Calculations on Cu2CdSiTe2S2 in #5 with AMSET without the carriers' screening of phonons (r2SCAN's bands fitted to HSE06's, with spin-orbit coupling) yield an AMSET-calculated mobility at 600 K for an electron concentration of 10¹⁹ cm⁻³ of 119 cm2/V·s.